Formula; Symmetry; Case; Theory; Remark; Result
cubic Cu3SbS4; #215; -2.4% uniaxial strain along [111]; HSE06 hybrid DFT; -; "energy relative to the unstrained cell 3.792 meV/atom; uniaxial stress, positive in tension -2.544 GPa"
rhombohedral ZrS2; #166; -0.5% biaxial strain in the (0001) plane; PET-OMAD-S+D3(BJ) (machine-learned potential); -; "energy relative to the unstrained cell 0.504 meV/atom; mean in-plane stress, positive in tension -0.799 GPa"
wurtzite BP; #186; -1.6% uniaxial strain along [11-20]; vdW-DF3-opt2; -; "energy relative to the unstrained cell 3.836 meV/atom; uniaxial stress, positive in tension -6.610 GPa"
trigonal SnSi5; #156; -1.5% biaxial strain in the (0001) plane; DFT (PBEsol); -; "energy relative to the unstrained cell 5.574 meV/atom; mean in-plane stress, positive in tension -2.728 GPa"
L21 NbRu2Al; -; +1.5% uniaxial strain along [111]; HISS; -; "energy relative to the unstrained cell 4.027 meV/atom; uniaxial stress, positive in tension 5.953 GPa"
Sn3GeS2Se6; P3m1; -2.4% uniaxial strain along [1-100]; r2SCAN+D3(BJ); -; "energy relative to the unstrained cell 4.983 meV/atom; uniaxial stress, positive in tension -2.724 GPa"
trigonal LaPbSbO6; #149; +2% biaxial strain in the (11-20) plane, other dimensions held; PET-MAD-S 1.6 (machine-learned potential); -; "energy relative to the unstrained cell 9.660 meV/atom; mean in-plane stress, positive in tension 4.951 GPa"
SnSi2Ge3; I-4m2; +2% uniaxial strain along [001]; DFT (PBEsol); -; "energy relative to the unstrained cell 2.636 meV/atom; uniaxial stress, positive in tension 1.837 GPa"
tetragonal ZrMoN; #129; -1% uniaxial strain along [110]; PET-OMat-S (machine-learned potential); -; "energy relative to the unstrained cell 1.714 meV/atom; uniaxial stress, positive in tension -4.142 GPa"
monoclinic InTaO4; #12; +1.5% uniaxial strain along [010], other dimensions held; DFT (PBEsol); -; "energy relative to the unstrained cell 2.934 meV/atom; uniaxial stress, positive in tension 4.325 GPa"
rhombohedral Ag3TaSSe3; #160; -0.75% biaxial strain in the (0001) plane; DFT (PBEsol); -; "energy relative to the unstrained cell 0.373 meV/atom; mean in-plane stress, positive in tension -0.259 GPa"
CaF2-type CoSi2; -; +2% biaxial strain in the (111) plane; CHGNet 0.3.0 (machine-learned potential); -; "energy relative to the unstrained cell 4.459 meV/atom; mean in-plane stress, positive in tension 2.999 GPa"
orthorhombic In4P3Sb; #38; +1.5% biaxial strain in the (100) plane; DFT-LDA; -; "energy relative to the unstrained cell 4.564 meV/atom; mean in-plane stress, positive in tension 1.780 GPa"
T′-La2CuO4; #139; +3% biaxial strain in the (110) plane, other dimensions held; PET-MAD-S 1.6 (machine-learned potential); -; "energy relative to the unstrained cell 23.16 meV/atom; mean in-plane stress, positive in tension 8.242 GPa"
cubic Mg3CdS4; #215; -2.25% uniaxial strain along [001]; r2SCAN meta-GGA; -; "energy relative to the unstrained cell 1.112 meV/atom; uniaxial stress, positive in tension -0.630 GPa"
Ag2HgGeSe2Te2; Fmm2; +1.5% uniaxial strain along [100]; r2SCAN meta-GGA; -; "energy relative to the unstrained cell 0.614 meV/atom; uniaxial stress, positive in tension 0.437 GPa"
scheelite-type HfSiO4; I41/a; -2.4% biaxial strain in the (110) plane; r2SCAN meta-GGA; -; "energy relative to the unstrained cell 16.68 meV/atom; mean in-plane stress, positive in tension -11.65 GPa"
tetragonal BeZnGe2As4; #82; -1% uniaxial strain along [110]; r2SCAN meta-GGA; -; "energy relative to the unstrained cell 0.865 meV/atom; uniaxial stress, positive in tension -1.322 GPa"
trigonal Al6N5P; #157; -2.4% biaxial strain in the (0001) plane; DFT (PBEsol); -; "energy relative to the unstrained cell 17.06 meV/atom; mean in-plane stress, positive in tension -9.989 GPa"
trigonal Ge2Si; #164; +0.75% biaxial strain in the (0001) plane; MS2; -; "energy relative to the unstrained cell 1.399 meV/atom; mean in-plane stress, positive in tension 1.476 GPa"
tetragonal Sr2AlO3H; #107; +3% biaxial strain in the (110) plane; DFT (PBEsol); -; "energy relative to the unstrained cell 15.96 meV/atom; mean in-plane stress, positive in tension 6.233 GPa"
rhombohedral TaMo6; #166; +2% biaxial strain in the (0001) plane; MACE-MPA-0 (machine-learned potential); -; "energy relative to the unstrained cell 13.94 meV/atom; mean in-plane stress, positive in tension 6.894 GPa"
rhombohedral CoPdNi2; #160; -1.2% biaxial strain in the (0001) plane; EAM (force field); -; "energy relative to the unstrained cell 3.446 meV/atom; mean in-plane stress, positive in tension -3.967 GPa"
monoclinic Cu2Ga2SeTe3; #5; -2.4% biaxial strain in the (001) plane; r2SCAN meta-GGA; -; "energy relative to the unstrained cell 9.226 meV/atom; mean in-plane stress, positive in tension -2.431 GPa"
tetragonal Hf4IrAu; #123; +3% uniaxial strain along [001], other dimensions held; r2SCAN meta-GGA; doubtful; energy relative to the unstrained cell 10.59 meV/atom
orthorhombic BaAl2Se2Te2; #66; -2% uniaxial strain along [100]; r2SCAN meta-GGA; -; "energy relative to the unstrained cell 2.655 meV/atom; uniaxial stress, positive in tension -1.276 GPa"
cubic perovskite CsHgF3; -; -2.4% biaxial strain in the (111) plane; r2SCAN meta-GGA; -; "energy relative to the unstrained cell 5.060 meV/atom; mean in-plane stress, positive in tension -1.577 GPa"
tetragonal MgZnO2; #129; -2% biaxial strain in the (001) plane; PET-OMat-S (machine-learned potential); -; "energy relative to the unstrained cell 6.259 meV/atom; mean in-plane stress, positive in tension -5.346 GPa"
hexagonal K2NaBi; #194; -2% biaxial strain in the (0001) plane; r2SCAN meta-GGA; -; "energy relative to the unstrained cell 3.780 meV/atom; mean in-plane stress, positive in tension -0.792 GPa"
monoclinic HfS3; #11; +5.4% shear strain between [100] and [010]; r2SCAN+D3(BJ); -; "energy relative to the unstrained cell 7.019 meV/atom; shear stress 2.048 GPa"
L12 Pd3Sn; -; +1.2% biaxial strain in the (001) plane; AM05; -; "energy relative to the unstrained cell 2.377 meV/atom; mean in-plane stress, positive in tension 2.225 GPa"
rhombohedral BeHg2ZnTe4; #160; -1.2% biaxial strain in the (10-10) plane; MACE-MPA-0 (machine-learned potential); -; "energy relative to the unstrained cell 2.073 meV/atom; mean in-plane stress, positive in tension -0.893 GPa"